First-principles data

1. hexagonal Cu2Ge3 (space group P6_3/mmc): HSE (remark: without LO-TO splitting) highest zone-center phonon frequency 223 cm⁻¹
2. ZnAt2 (space group I-42d): HISS (remark: without LO-TO splitting) highest zone-center phonon frequency 168 cm⁻¹
3. tetragonal AuPd6Pt (space group P4/mmm): EAM (force field) (remark: without LO-TO splitting) highest zone-center phonon frequency 201 cm⁻¹
4. rhombohedral Sc3C (space group R-3c): SevenNet-l3i5 (machine-learned potential) (remark: without LO-TO splitting) highest zone-center phonon frequency 466 cm⁻¹
5. tetragonal RbO4Cl (space group P4_2/nmc): GGA-PBEsol (remark: without LO-TO splitting) highest zone-center phonon frequency 1088 cm⁻¹
6. tetragonal IrPb2O4 (space group I4/mmm): MACE-MPA-0 (machine-learned potential) (remark: without LO-TO splitting) highest zone-center phonon frequency 609 cm⁻¹
7. rhombohedral WV4C4O (space group R-3m): GGA-PBEsol (remark: without LO-TO splitting) highest zone-center phonon frequency 714 cm⁻¹
8. hexagonal Al3OsHf2 (space group P6_3/mmc): optPBE-vdW (remark: without LO-TO splitting) highest zone-center phonon frequency 491 cm⁻¹
9. tetragonal GaAuTe2 (space group I-42d): PET-OMAD-S+D3(BJ) (machine-learned potential) (remark: without LO-TO splitting) highest zone-center phonon frequency 207 cm⁻¹
10. tetragonal SnNiCu2 (space group P4/mmm), ε_[110] = -1.5%, uniaxial: CHGNet 0.3.0 (machine-learned potential) (remark: without LO-TO splitting) highest zone-center phonon frequency 195 cm⁻¹
11. trigonal Nb3Hf2N4 (space group P-3m1): PET-OMat-S (machine-learned potential) (remark: without LO-TO splitting) highest zone-center phonon frequency 546 cm⁻¹
12. tetragonal Pt5ScAs (space group P4/mmm): GGA-PBEsol (remark: without LO-TO splitting) highest zone-center phonon frequency 273 cm⁻¹